At the transition-state theory on r²SCAN+rVV10 level, the reaction AsH2C(CH3)3(g) → AsHC(CH3)3* + H* (dissociative adsorption) at the two atoms of one dimer (bare Si and bare Si) on otherwise hydrogen-covered silicon (001)-(2×1) surface (surface supercell of 2.36 nm²) (remark: this method missed its lab check on barriers) shows a log10 k_ads→TS (k in s⁻¹) at 400 °C of 10.1, a log10 k_ads→TS (k in s⁻¹) at 600 °C of 10.8, a log10 k_ads→TS (k in s⁻¹) at 800 °C of 11.2 and a log10 k_ads→TS (k in s⁻¹) at 1000 °C of 11.5.

According to transition-state theory on r²SCAN+rVV10, the reaction O-SiMe3* + NH3 → O-H* + SiMe3(NH2) (inhibitor's displacement; following O-H* + SiMe3(NMe2) → O-SiMe3* + HNMe2; the grafted Si is bonded to one O of the surface) on α-cristobalite SiO2(101) with 4.9 single silanols per nm² (1.63 nm² cell) (remark: not checked against measurements; a higher saddle may lie on the way) has a log10 k_ads→TS (k in s⁻¹) at 300 °C of -3.6 and a log10 k_ads→TS (k in s⁻¹) at 400 °C of -1.3.